DFT results

r²SCAN+SOC gives Ir1 P1 Zr2 [P2_1/m, #11] a computed band gap of 0.00 eV.